Compound & Space group & System & Method & Remark & Result \\
\hline
the gas-phase dissociative electron attachment e⁻ + SiH3(hmds) → SiH3⁻ + hmds & - & hmds: bis(trimethylsilyl)amido & ωB97M-V//ωB97X-D3(BJ) & not checked against measurements & thermodynamic threshold energy at 0 K 3.18 eV \\
amorphous SiO2 with one OH group to six Si (modelled as Si36O75H6) & - & reaction Si-O + HCl → Si-Cl + H-O of one molecule with one Si-O bond, at one 1.6 Å bond picked as typical, with the attacked Si bonded to 4 O, and the leaving O to 2 Si at an angle of 150° to the bond & PBE0-D3(BJ) on r²SCAN+rVV10 geometries & the glass is a bond-switching model & calculated zone-centre energy gap of the cell prior to the molecule's arrival 8.26 eV; calculated Γ-point band gap of the supercell in the pre-reaction complex 7.75 eV; calculated supercell bandgap at the Γ point in the transition state 7.18 eV; calculated product-state energy gap of the cell at the Gamma point 8.10 eV \\
rearranged model of F-containing a-Al2O3 with O replaced at an areal density of 1.8 nm⁻² by 2 F per O & - & 1.11 nm² slab cell & r²SCAN+rVV10 & a rebuilt layer, which a real surface needn't reach; one patch of a glass that a learned potential made & mean Bader charge of added F bonded to 1 Al -0.89 e; r(F-Al), average bond length for added F atoms bonded to 1 Al 1.670 Å \\
Cl⁻ production by DEA to gas-phase WF2Cl2 with WF2Cl as the neutral fragment & - & - & PBE0-D3(BJ)//ωB97X-D3(BJ) & not checked against measurements & thermodynamic threshold energy at 0 K 0.20 eV \\
gas-phase reaction WCp(CO)2(NO) → WCp(CO)(NO) + CO & - & - & ωB97M(2)//PBE0-D3(BJ) & this method missed its lab check; a ground state's spin is unsure & reaction enthalpy for bond cleavage at 298 K 254.0 kJ mol⁻¹ \\
amorphous Ta2O5 film surface with an areal OH density of 4.7/nm² & - & reaction O-H* + HfCp(OMe)3 → O-Hf(OMe)3* + CpH (HfCp(OMe)3 = (cyclopentadienyl)trimethoxohafnium), in-plane cell area 1.27 nm² & HSE06-D3(BJ)//r²SCAN+rVV10 & not checked against measurements; one patch of a glass that a learned potential made; the slab has a lower form & adsorbed-product state energy with respect to the isolated reactants -1.63 eV; overall reaction energy, separated reactants to separated products -1.26 eV; ΔE_des (gaseous product) 0.37 eV \\
amorphous In-Ga oxide (In:Ga = 2:1) & - & O atom (neighbours Ga at 1.91 Å (which has 4 O), In at 2.15 Å (4 O), In at 2.23 Å (6 O), In at 2.30 Å (5 O); 2.61 Å from the defect) at an O vacancy holding one H (charge -1; as H on metal; the missing O was bonded to 3 In and 1 Ga; nearest metals In at 1.7 Å, Ga at 2.2 Å, In at 2.2 Å, Ga at 2.5 Å and Ga at 3.5 Å) & r2SCAN & not checked against measurements; a learned potential made the glass; metals trap two of the electrons, and in HSE06 such forms are almost never as stable as charge +1; without the cell's charged background, about 0.2 eV higher per unit of positive charge; with the core hole its sign may differ & initial-state O 1s binding energy relative to the average for oxygen in the defect-free film 0.45 eV; O 1s BE shift (initial state only, same atom, defective minus pristine) 0.67 eV \\
gas-phase ligand-exchange TS for MoO2I2 + SiH(CH3)3 → MoH(O)2I + SiI(CH3)3 & - & on the S = 0 spin surface & ωB97X-D3(BJ) & - & r_Si–I (forming bond) 2.84 Å; forming-bond Si-I Mayer BO 0.49 \\
InGaZnO4 with an amorphous structure & - & O atom (neighbours Ga at 1.85 Å (which has 4 O), Zn at 1.89 Å (3 O), Zn at 1.98 Å (4 O); 3.93 Å from the defect) at an O vacancy (charge +2; the missing O was bonded to 2 Ga and 1 Zn; nearest metals Zn at 1.8 Å, Ga at 2.2 Å, Ga at 2.3 Å, Zn at 2.9 Å and Zn at 3.4 Å) & HSE06 on r²SCAN geometries & such values missed their lab check; a learned potential made the glass & oxygen-17 quadrupolar coupling C_Q 5.39 MHz; η (EFG) 0.26 \\
m-Hf0.5Zr0.5O2 (-111) slab in vacuum (P21/c, 8 cation layers) & - & layered order with Hf and Zr each on every other plane, no surface passivation & PBEsol on r²SCAN+rVV10 geometries & not checked against measurements & specific surface energy (mean of both faces) 1.12 J m-2; ΔE vs. bulk monoclinic (P21/c) 193.0 meV per cation; absolute difference in E_vac between the top and bottom surfaces 0.02 eV \\
wurtzite GaN & P63mc & interstitial Ti, charge +3, spin 1/2, about Cs symmetry, nucleus: Ti with 6 N at 1.83 to 2.68 Å and 5 Ga at 2.46 to 2.58 Å, part of the defect and with the most spin & HSE06 & not checked against measurements & C_Q(⁴⁷Ti) 24.9 MHz; quadrupole asymmetry parameter 0.24 \\
reorganized form of the bare monoclinic HfO2 (001) facet after HBr adsorption to a coverage of 5.7 nm⁻² & - & 1.05 nm² slab cell & r²SCAN+rVV10 & a rebuilt layer, which a real surface needn't reach & number of back bonds broken in the simulation cell 5 \\
conversion of HF and SiH2(OH)(SbH2) to SiH2F(OH) and SbH3 in an aqueous medium & - & non-ionized species at 1 mol·L⁻¹ in pure water, solvent not modeled explicitly & ωB97M-V/C-PCM//B3LYP-D4 & checked against only a few measurements & Gibbs free energy of reaction at 25 °C -121.6 kJ mol⁻¹ \\
an interstitial O2 molecule in amorphous In-Ga-Zn oxide (In:Ga:Zn = 1:3:6) & - & at a site beside a void where it rests at charge 0 as a triplet O2 molecule, with O bonded to no metal, and O bonded to no metal, Fermi level at the conduction band minimum, against O2 gas & HSE06 (relaxed in HSE06) & a learned potential made the glass; not checked against measurements, and a related check on crystals missed; without dispersion; one site in one model & formation energy in charge state 0 0.99 eV \\
amorphous Si3N4 with 4.3 NH2 and 4.3 NH per nm² & - & MoO2Cl2 adsorbed on a full inhibitor layer of acetylacetone (enol) (bound by Hacac + NH2* → C5H7O2* + NH3; 3.4 per nm²), less one molecule per cell,, 1.16 nm² cell, gas at 10 Pa & transition-state theory on r²SCAN+rVV10 & not checked against measurements; one patch of a glass that a learned potential made; the slab has a lower form; with estimated vibrations & log10 of the equilibrium fractional coverage by the intact molecule at 400 °C, ignoring reactions -6.7 \\
PbSr & #63 & r2SCAN-relaxed structure, c < a < b & r²SCAN + SOC + Boltzmann transport with a constant mean free path & the same calculation in r2SCAN missed its lab check; so anisotropic that a polycrystal's value can lie far from the mean & Hall carrier concentration n_H at 295 K (from the magnitude of the mean R_H) 0.616 ×10²² cm⁻³; Hall mobility per nanometre of carrier mean free path (T = 295 K) 2.57 cm2/V·s \\